Within r2SCAN+rVV10//rev-vdW-DF2, Rh(CH2CHCH2)(CO)2 on O-precovered Rh(211) (7.5 O/nm²) (1.07 nm² cell) (remark: the same calculation in rev-vdW-DF2 missed its lab check on clean surfaces; the layer rearranges into a higher form than its reference, and a lower one may exist; the slab's lower magnetic state isn't used; it binds differently on the clean surface) is found to have an adsorption energy difference from the bare surface (positive if weaker) of 1.90 eV.